DFT results

* IrBa2NSe [No. 123]: r2SCAN+rVV10 plasma frequency ω_p 3.86 eV, root-mean-square Fermi velocity 9.66 ×10⁵ m/s, ρλ 31.9 ×10⁻¹⁶ Ω m², lowest plasma frequency ω_p 0.38 eV, ħω_p (max) 6.67 eV, electrical resistivity times electron mean free path (ρ·λ) for transport along the best axis 10.7 ×10⁻¹⁶ Ω m²
* La2Zn3Al [Imm2]: r2SCAN meta-GGA heat of formation -0.39 eV atom⁻¹